Calculated properties

When w-boron nitride (uniaxially strained by +3% along [0001], zero transverse strain) is calculated with PBEsol+D3(BJ), the harmonic average of the effective mass of holes over crystal directions is 0.687 mₑ, the energy relative to the unstrained structure is 15.92 meV per atom and the uniaxial stress (+ tensile, − compressive) is 28.91 GPa.